First-principles data

Within BLYP, neutral S on the Sn site in Sn₃PtS₇Te (R3m, #160) (24-atom cell, from the pure elements) (remark: doubtful: it includes the strain energy of another functional's geometry) is found to have an E_form of 2.34 eV.
Within r²SCAN, neutral Mg on the Ga site in InGaMgO₄ (R3m, #160) (28-atom cell, from the pure elements) is found to have an E_form of 0.36 eV.
Neutral interstitial Mn in Cs₂SrMnBr₆ (P3̄m1, #164) (30-atom cell, from the pure elements) was studied in HSE (remark: doubtful: it includes the strain energy of another functional's geometry), where its E_form equals 2.93 eV.
Within r2SCAN+SOC, neutral As on the Ga site (site 3 of 4) in Ga₈P₇As (R3, #146) (32-atom cell, from the pure elements) (remark: doubtful: it includes the strain energy of another functional's geometry) is found to have an E_form of 1.63 eV.